DFT results

amorphous phase of InGaZnO4 (270 K/ps quench), O atom (neighbours Ga at 1.89 Å (which has 4 O), Ga at 1.97 Å (4 O), In at 2.16 Å (4 O); 2.27 Å from the defect) at an O vacancy (charge +2; the missing O was bonded to 2 In and 1 Ga; nearest metals Ga at 2.1 Å, In at 2.4 Å, In at 2.8 Å, Ga at 3.5 Å and In at 3.8 Å)
functional: HSE06 ΔSCF on r2SCAN geometries
remark: not checked against measurements; a learned potential made the glass; includes a lasting rearrangement of the glass; without the cell's charged background, about 0.2 eV higher per unit of positive charge
core-level O 1s binding-energy shift (relative to its element's mean in the defect-free film): 1.16 eV